DFT results

| compound | symmetry | observed | method | remark | result |
|---|---|---|---|---|---|
| Zr2Si | I4/mcm | formation enthalpy = -208.5 kJ/mol (tetragonal) | RPBE//rev-vdW-DF2 | - | ΔEf -0.77 eV per atom |
| β-WP2 | - | - | optB88-vdW//rev-vdW-DF2 | not checked against measurements | ΔEf (from solid W and black phosphorus) -0.37 eV per atom |
| V3P | P42/n | - | rev-vdW-DF2 | not checked against measurements | ΔEf (from solid V and black phosphorus) -0.67 eV per atom |
| Ni2Si | Pnma | formation enthalpy = -140.7 kJ/mol (298 K) | r2SCAN+rVV10//rev-vdW-DF2 | - | ΔEf -0.54 eV per atom |